DFT-r2SCAN run on orthorhombic magnesium silicon nitride (Pna2₁, No. 33) finished: mean Bader basin volume (Mg) = 5.2 Å³, mean Bader basin volume (Si) = 3.2 Å³, mean Bader basin volume (N) = 17.0 Å³
DFT-r2SCAN run on Hf3Pd4Ge2Si2 (Immm) finished: mean Bader basin volume (Hf) = 14.4 Å³, mean Bader basin volume (Pd) = 17.5 Å³, mean Bader basin volume (Ge) = 19.7 Å³, mean Bader basin volume (Si) = 13.1 Å³
DFT-r2SCAN run on cubic Li₂AuGa (F-43m, No. 216) finished: mean Bader basin volume (Li) = 3.5 Å³, mean Bader basin volume (Au) = 31.8 Å³, mean Bader basin volume (Ga) = 20.0 Å³
DFT-r2SCAN run on monoclinic Na₂Si₃O₇·H₂O (P2₁/c, No. 14) finished: mean Bader basin volume (Na) = 9.1 Å³, mean Bader basin volume (H) = 2.3 Å³, mean Bader basin volume (Si) = 2.8 Å³, mean Bader basin volume (O) = 18.8 Å³